First-principles data

When the gas-phase EI fragmentation LuH3 + e⁻ → [LuH2]⁺ + H + 2e⁻ is calculated with B2GP-PLYP-D3(BJ)//ωB97X-D3(BJ) (remark: not checked against measurements), the thermochemical threshold energy at 0 K is 9.35 eV.
We ran PBEsol on rutile TiO2 with 2 Ti replaced by Al and 1 oxygen vacancy in a supercell of 16 formula units (one quasi-random cell, stress-free, space group Cm, the ideal rutile cell's axes a ≤ b) (remark: not checked against measurements) and found that its lattice constant a is 4.571 Å, its lattice constant b is 4.571 Å, its lattice constant c is 2.940 Å, its volume per formula unit is 30.71 Å³ and its largest deviation of a cell angle from 90° is 1.0 degrees.
We ran r2SCAN-D4//ωB97X-D3(BJ) on the gas-phase ion-pair formation e⁻ + Si(OH)2(OMe)2 → Si(OH)2(OMe)⁺ + OCH3⁻ + e⁻ (remark: not checked against measurements) and found that its thermochemical threshold energy at 0 K is 10.17 eV.
When interstitial F in rhombohedral BaTiO3 [R3m] (with the pure elements as reservoirs) is calculated with HSE06 (remark: a lower state may be missing; the guest may have taken a host atom's site; not checked against measurements), the formation energy with Fermi level at valence band top (charge +2) is -3.47 eV.
We ran B2GP-PLYP-D3(BJ)//ωB97X-D3(BJ) on IrBr(g) + e⁻ → Ir(g) + Br⁻(g) (remark: not checked against measurements) and found that its thermochemical threshold energy at 0 K is -0.21 eV.
When the aqueous cleavage of the Ge-S bond of Ge(OH)3-SGeH3 (a cluster model of sulfur-passivated germanium) by HF2⁻ (3 further explicit waters, etchant at 1 mol/L, associative path) is calculated with ωB97M-V/C-PCM//B3LYP-D4 (remark: this method missed its lab check), the Gibbs energy of the reactant complex relative to the separated reactants (25 °C) is 3.9 kJ/mol, the Gibbs energy of the first transition state relative to the separated reactants (Ge-F forms, 25 °C) is 34.3 kJ/mol, the Gibbs energy of the intermediate relative to the separated reactants (adduct, 25 °C) is 14.1 kJ/mol, the Gibbs energy of the second transition state relative to the separated reactants (Ge-S breaks, 25 °C) is 49.8 kJ/mol and the Gibbs energy of the product complex relative to the separated reactants (25 °C) is 2.2 kJ/mol.
We ran HISS on an O vacancy with added Cl near the interface of amorphous HfO2 on amorphous In2O3 (1.0 Å into the amorphous HfO2 from interface 1) (remark: one site in one model; a lower structure may be missing; not checked against measurements) and found that its passivation reaction energy (negative if exothermic) exchanging atoms with Cl2 molecules (Fermi level at mid-gap of amorphous In2O3) is -1.03 eV and its passivation reaction energy (negative if exothermic) from HCl, releasing 1/2 H2 (Fermi level at mid-gap of amorphous In2O3) is -0.01 eV.
We ran r2SCAN+rVV10//rev-vdW-DF2 on the reaction Rh(hfac)(CO)2* + O* → Rh(hfac)(CO)* + CO2* on Rh(211) (hfac: hexafluoroacetylacetonate) (remark: the same calculation in rev-vdW-DF2 missed its lab check; the saddle is only one stage's, and another may be higher; DFT didn't follow the whole path; the slab's lower magnetic state isn't used) and found that its activation barrier from the separately adsorbed reactants is 1.41 eV.
When a (11-24) slab of hexagonal Ti [P63/mmc, #194] (unreconstructed, vicinal to (0001)) is calculated with r2SCAN+rVV10 on rescaled PBEsol geometries (remark: not checked against measurements; run without spin, though a magnetic state lies lower), the surface energy is 2.46 J/m². Measurements on Ti (Im-3m) find a mean surface energy of 1.7 J/m² (high temperature, near melting point).
When a vacuum-separated ZrO2 (010) slab containing 6 cation planes and constructed from the non-centrosymmetric orthorhombic structure (space group Pca2_1) (polar axis c, at -1.5% biaxial strain, bare) is calculated with r2SCAN+rVV10 (remark: not checked against measurements), the mean cation Bader charge in cation layer 1 (counted from the surface, mean of both faces) is 2.59 e, the mean cation Bader charge in cation layer 2 (counted from the surface, mean of both faces) is 2.67 e and the mean cation Bader charge in cation layer 3 (counted from the surface, mean of both faces) is 2.68 e.
When the gas-phase reaction Ta(vinyl)F4 → TaHF4 + C2H2 is calculated with PBE0-D3(BJ) (remark: not checked against measurements; the saddle lies below the separated products), the activation enthalpy at 298 K (one step) is 209.6 kJ/mol and the activation entropy at 298 K and 1 bar (one step) is -1 J/(mol K).
When an O atom (bonded to 3 In; 3.36 Å from the defect) at interstitial H (charge +1; as a hydroxyl; nearest metals In at 2.6 Å, Ga at 2.6 Å, In at 2.6 Å, Ga at 2.6 Å and In at 2.9 Å) in a-In–Ga–Zn–O with cation ratio In:Ga:Zn = 2:1:1 is calculated with r2SCAN (remark: such values missed their lab check; a learned potential made the glass; includes a lasting rearrangement of the glass), the quadrupole coupling C_Q of ¹⁷O is 5.93 MHz and the field-gradient asymmetry η is 0.81.
When an O atom (of a hydroxyl; neighbours Zn at 1.94 Å (which has 4 O), In at 2.14 Å (6 O), Zn at 2.14 Å (5 O); H at 0.986 Å; 0.99 Å from the defect) at interstitial H (charge +1; as a hydroxyl; nearest metals In at 2.4 Å, Zn at 2.5 Å, Zn at 2.6 Å, In at 2.6 Å and Ga at 2.7 Å) in InGaZnO4 with an amorphous structure is calculated with LAK on r2SCAN geometries (remark: such values missed their lab check; a learned potential made the glass), the quadrupole coupling C_Q of ¹⁷O is -5.05 MHz and the field-gradient asymmetry η is 0.70.
We ran HSE06 on r2SCAN geometries on an In atom (with a share of the trapped electrons; neighbours O at 2.15, 2.19 and 2.26 Å; nearest metal In at 2.97 Å; 1.96 Å from the defect) at an O vacancy (charge 0; the missing O was bonded to 3 In and 1 Zn; nearest metals In at 2.0 Å, In at 2.4 Å, Zn at 2.6 Å, In at 2.8 Å and Zn at 3.4 Å) in amorphous indium-zinc oxide (1:1 In:Zn) (remark: such values missed their lab check, which had only other elements; a learned potential made the glass) and found that its quadrupole coupling C_Q of ¹¹⁵In is -321 MHz and its field-gradient asymmetry η is 0.61.
We ran r2SCAN on Zn on B's site in cubic BAs [F-43m] and found that its unpaired electrons (charge 0) is 1, its unpaired electrons (charge -1) is 0.0 and its local moment on the Zn atom (charge 0, in its PAW sphere) is 0.07 μB.
When Mg-Zr codoped zincblende AlN with 8.33% and 8.33% of the cations replaced, respectively (stress-free, one quasi-random Al40Mg4Zr4N48 cell) is calculated with r2SCAN+rVV10, the effective coordination number of N is 3.9 and the mean bond length of N is 1.917 Å.
When the homogeneous gas reaction in which Ir(CH2CHCH2)(CO)2 oxidatively adds HCl to afford IrH(CH2CHCH2)Cl(CO)2 is calculated with PW6B95-D3(BJ)//ωB97X-D3(BJ) (remark: the same calculation in ωB97M-V missed its lab check on transition metals' reaction enthalpies; the path may end in a higher isomer of the product), the reaction enthalpy at 298 K is -67.2 kJ/mol.
We ran rev-vdW-DF2 on atomic O adsorbed on Ni/Si-terminated NiSi(010) (axes b < a < c) and found that its net Bader charge on the adsorbate is -1.57 e, its work function change on adsorption (one adsorbate per 1.16 nm²) is 0.07 eV and its highest harmonic wavenumber of the adsorbate is 537 cm-1.
When C5H5 adsorbed on Ir(211) (1.82 nm² cell) is calculated with rev-vdW-DF2 (remark: a forced packing, past saturation), the work function (4.4 per nm²) is 3.94 eV, the mean Bader charge per adsorbate (4.4 per nm²) is -0.26 e, the work function (4.9 per nm²) is 4.17 eV and the mean Bader charge per adsorbate (4.9 per nm²) is -0.24 e.
We ran r2SCAN-D4//ωB97X-D3(BJ) on the gas-phase dissociative ionization e⁻ + Ta(NEt)I3 → Ta(NEt)I2 + I⁺ + 2 e⁻ (remark: not checked against measurements; includes a large, rough spin-orbit shift) and found that its thermochemical threshold energy at 0 K is 13.89 eV.
We ran CCSD(T)//ωB97X-D3(BJ) on the dissociation of gaseous SiH3SiH into SiH and SiH3 (remark: not checked against measurements) and found that its bond dissociation energy at 0 K is 2.62 eV.
We ran ωB97M-V/SMD//B3LYP-D4 on the first transition state in the aqueous cleavage of the Si-N bond of Si(NH2)3-NHCH3 (a cluster model of SiCN) by acid hydrolysis with H3O⁺ (3 further explicit waters, etchant at 1 mol/L, associative path; at this point: Si-O forms) and found that its Si-N Wiberg bond order (bond to the leaving group) is 0.48, its intrinsic atomic orbital charge on the central Si is 1.74 e, its intrinsic atomic orbital charge on the leaving N is -0.62 e and its Si-O Wiberg bond order (forming bond) is 0.18.
When the etch step *Al + *OH + HCl(g) → *Al-Cl + H2O(g) (HCl turning OH into H2O) on AlN(10-10) with coadsorbed OH (one on each surface Al) and H (one on each surface N) (0.93 nm² cell) is calculated with rev-vdW-DF2//r2SCAN+rVV10 (remark: not checked against measurements; a higher saddle may lie on the way; the saddle covers only a later part of the step; the saddle covers only part of the step; the surface is metastable, as it has a lower form), the reverse barrier (from the adsorbed products) is 0.56 eV.
We ran r2SCAN+rVV10 on wurtzite-structure Al0.67Sc0.33N with 8.33% of its cation sites occupied by B ((0001) film at +2% biaxial strain, one quasi-random Al28Sc16B4N48 cell, single domain) and found that its clamped-ion piezoelectric constant e33 is -0.30 C/m², its internal-strain part of the piezoelectric constant e33 is 3.30 C/m² and its clamped-ion elastic constant C33 is 353 GPa.